Simulation summary

Ti substituting for Co at the Σ9 (221)[1-10] symmetric tilt grain boundary in fluorite CoSi2, one solute atom per 1.27 nm² by RPBE (remark: not checked against measurements; the solute relaxes over 1 Å off that site) → segregation energy from its most stable form, off the lattice sites beside an empty Co site, in bulk CoSi2 (negative if bound) (most stable site) -1.96 eV
methyl-terminated OSG (SiCOH) with Me/Si = 1.0 (Si22C22O33H66 cell), reaction Si-O + CH3OH → Si-OCH3 + H-O of one molecule with one Si-O bond, at one 1.63 Å bond picked for a low transition state, with the attacked Si bonded to 3 O and 1 C, and the leaving O to 2 Si at an angle of 132° to the bond by r2SCAN on r2SCAN+rVV10 geometries (remark: barely checked against measurements; the glass is a bond-switching model; probably about 0.2 eV too low, to judge by coupled cluster on molecules; the highest of 2 saddles) → reaction barrier measured from the free molecule and the empty glass 1.29 eV, activation energy relative to the molecule's lowest-energy state next to the bond 1.53 eV
transfer of one hydrogen atom from CH3CH(CH3)OH* to the surface, leaving CH3C(CH3)OH*, on Mo(110) initially covered with 2.3 Cp rings/nm², 1.75 nm² cell by harmonic transition-state theory on rev-vdW-DF2 (remark: this method missed its lab check on clean surfaces' barriers; any barrier to entering the layer is left out; may be too fast, as any rise to the separated fragments isn't counted) → log10 of the reactive sticking coefficient at 300 °C, neglecting site blocking by the layer -5.0
Li+Ta co-substituted GaN in the zinc blende structure (cation site fractions: Li 16.7%, Ta 16.7%), stress-free, one quasi-random Ga32Li8Ta8N48 cell by HSE06 on r2SCAN+rVV10 geometries (remark: not checked against measurements) → valence band offset relative to the wurtzite phase (anion-aligned) -0.49 eV, ΔCBM vs. wurtzite, anion alignment 0.10 eV